Calculated properties

r2SCAN ΔSCF on r2SCAN+rVV10 geometries predicts that a surface Hf atom (bonded to 6 O, and to F of the adsorbate; 4.0 Å below the adsorbate-free surface's top heavy atom) beside reacted ClF3 (split into ClF2 (on Hf) and F (on Hf)) on amorphous HfO₂ with a surface fluorine density of 6.7 nm⁻² (coverage 0.84 × 10¹⁴ cm⁻²) (remark: its lab check passed, but had no case like this; one small patch, and a learned potential made the glass; the surface is metastable, as it has a lower form; its calibration, in a metal, may not carry over; other products may be lower; less sure for a transition metal in a compound) has a core-level Hf 4f7/2 binding energy (from the vacuum level of the adsorbate-free surface, calibrated to one measured line) of 21.89 eV.